{"compound": "amorphous InGaZnO4 of low density (5.53 g/cm³)", "system": "O atom (bonded to 1 In, 1 Ga and 1 Zn; 3.03 Å from the defect) at an O vacancy (charge 0; the missing O was bonded to 1 In, 1 Ga and 1 Zn; nearest metals Zn at 1.4 Å, Ga at 1.7 Å, In at 1.9 Å, Zn at 2.8 Å and Zn at 3.4 Å)", "method": "HSE06 on r²SCAN geometries", "remark": "such values missed their lab check; a learned potential made the glass", "NQCC C_Q for ¹⁷O [MHz]": 4.36}
{"compound": "amorphous In-Ga-Zn oxide (In:Ga:Zn = 2:2:1)", "system": "O atom (bonded to 2 In and 2 Ga at 1.85 to 2.57 Å), defect-free, quenched sample 7", "method": "HSE06 on r²SCAN geometries", "remark": "such values missed their lab check; a learned potential made the glass", "NQCC C_Q for ¹⁷O [MHz]": -4.41}
{"compound": "amorphous In-Ga-Zn-O (In:Ga:Zn = 1:1:4)", "system": "O atom (bonded to 1 In and 2 Zn; 2.63 Å from the defect) at an O vacancy (charge +2; the missing O was bonded to 1 In and 3 Zn; nearest metals In at 2.0 Å, Zn at 2.4 Å, Zn at 2.4 Å, Zn at 2.5 Å and Zn at 3.1 Å)", "method": "HSE06 on r²SCAN geometries", "remark": "such values missed their lab check; a learned potential made the glass", "NQCC C_Q for ¹⁷O [MHz]": 5.19}
{"compound": "amorphous In-Ga-Zn-O (In:Ga:Zn = 2:1:1)", "system": "O atom (bonded to 3 In and 1 Ga; 3.17 Å from the defect) at interstitial H (charge -1; as H on metal; nearest metals In at 1.7 Å, In at 2.1 Å, Zn at 2.5 Å, In at 3.2 Å and In at 3.4 Å)", "method": "LAK on r²SCAN geometries", "remark": "such values missed their lab check; a learned potential made the glass; usually not the lowest form at this charge; includes a lasting rearrangement of the glass", "NQCC C_Q for ¹⁷O [MHz]": 2.89}